DFT results

Ge(001) surface with a 2×1 surface unit cell and H termination, reaction SiH2Cl2(g) + H* → SiHCl2* + H2(g) (exchange with a surface group; the two bonds swap partners) at a surface Sn atom next to Ge, 2.56 nm² cell | HSE06-D3(BJ)//r²SCAN+rVV10 (remark: not checked against measurements) | adsorption energy before reaction (negative if bound): -0.40 eV | reaction energy (from the separated reactants to the separated products): -0.58 eV | reaction energy (from the separated reactants to the adsorbed products, before desorption): -0.66 eV | desorption energy of the gaseous product: 0.08 eV
Si(110), with one H on each top Si atom, etch step H2O2(g) → H2O (near the surface, with no covalent bond to it) + O (on the site's own Si and its neighbour Si), with the surface's Si-Si parted (the first reaction of H2O2 near the Si-Si back bond of (*Si)(*SiH)2SiF), 1.25 nm² cell | HSE06-D3(BJ)//r²SCAN+rVV10 (remark: not checked against measurements) | adsorption energy before reaction (negative if bound): -0.23 eV | reaction energy (from the separated reactants to the product): -4.96 eV
α-cristobalite SiO2(101) surface with 4.9 single silanol groups/nm², reaction O-AlCl2* + N2H4 → O-AlCl(NHNH2)* + HCl (co-reactant's ligand exchange; following O-H* + AlCl3 → O-AlCl2* + HCl; the grafted Al is bonded to one O and one OH of the surface), 1.63 nm² cell | rev-vdW-DF2//r²SCAN+rVV10 (remark: not checked against measurements; includes a rearrangement of the surface) | adsorption energy before reaction (negative if bound): -1.18 eV
NiCl2(10-14), ligand transfer Cl* + Sn(acac)2 → acac* + SnCl(acac), which hands acac to a top Ni atom (originally bonded to 5 Cl), 1.44 nm² cell | RPBE//r²SCAN+rVV10 (remark: not checked against measurements; crowded by its periodic images) | adsorption energy before reaction (negative if bound): 0.40 eV